Computed values

NaP2N4H [P1] / hybrid DFT (HSE06) / magnetization M: 0.0 μB per atom
K₂Cu₂SnSe₄ [Ibam] / DFT (PBE) / magnetization M: 0.0 μB per atom
B1 potassium fluoride / r²SCAN0 / magnetization M: 0.0 μB per atom
Rb₃CuCl₅ [C2/c] / DFT (r2SCAN) (remark: the magnetic order is undecided) / magnetization M: 0.1 μB per atom
CaMnCuGe₂ [I4̄m2] / DFT (PBE) / magnetization M: 0.0 μB per atom
Ni₂ZnSi [P2₁/m] / DFT (r2SCAN) / magnetization M: 0.0 μB per atom
Sr3Ga2P4 [Pnnm] / hybrid DFT (HSE06) / magnetization M: 0.0 μB per atom
MnNiPtCu [Pmmm] / DFT (PBE) / magnetization M: 1.1 μB per atom
CsBeF₃ [Ama2] / r²SCAN0 / magnetization M: 0.0 μB per atom
Li₃TlCl₆ [R3] / r²SCANh / magnetization M: 0.0 μB per atom
Cs₃FeSe₃ [P1̄] / r²SCAN+rVV10 / magnetization M: 0.0 μB per atom
Pt₂RhGe [Fmmm] / DFT (r2SCAN) / magnetization M: 0.0 μB per atom
FeO(SO₄) [P4/n] / DFT (r2SCAN) (remark: the magnetic order is undecided) / magnetization M: 0.6 μB per atom
Hf₂Fe₃Zn [P6₃/mmc] / DFT (r2SCAN) / magnetization M: 0.0 μB per atom
Ba3USb3 [R3c] / DFT (PBE) / magnetization M: 0.0 μB per atom
CaNi₆ [I4/mmm] / DFT (r2SCAN) / magnetization M: 0.5 μB per atom
K₂MnPdF₆ [P2₁/c] / r²SCAN+U / magnetization M: 0.3 μB per atom
NaCl-type copper(I) iodide / r²SCAN+D3 / magnetization M: 0.0 μB per atom
Rb2AgTaS4 [I-4] / HSEsol / magnetization M: 0.0 μB per atom
SrAs₂O₆ [P3̄1m] / DFT (r2SCAN) / magnetization M: 0.0 μB per atom
AgHgSI [Pmma] / HSE06+D3 / magnetization M: 0.0 μB per atom
SbAsF8 [P21/m] / r²SCAN+D4 / magnetization M: 0.0 μB per atom
Ru₂HfGe [Fm3̄m] / DFT (PBE) / magnetization M: 0.0 μB per atom
Na₂BO₂(OH) [Pnma] / DFT (r2SCAN) / magnetization M: 0.0 μB per atom
Cs₂Pd₂TeSe₄ [Fmmm] / DFT (r2SCAN) / magnetization M: 0.0 μB per atom
LiYS2 [R-3m] / r²SCANh / magnetization M: 0.0 μB per atom
MnScO₃ [R3] / r²SCAN+U / magnetization M: 0.2 μB per atom
CoICl [I2₁2₁2₁] / r²SCAN+U+rVV10 / magnetization M: 0.0 μB per atom
MgV₂H₆ [I4/mmm] / DFT (r2SCAN) / magnetization M: 0.0 μB per atom
Sc4Pt7Ga6 [Im-3m] / DFT (r2SCAN) / magnetization M: 0.0 μB per atom
CsTlBaCl4 [I4/mmm] / DFT (r2SCAN) / magnetization M: 0.0 μB per atom
ZrTi₄N₄ [I4/m] / DFT (r2SCAN) / magnetization M: 0.0 μB per atom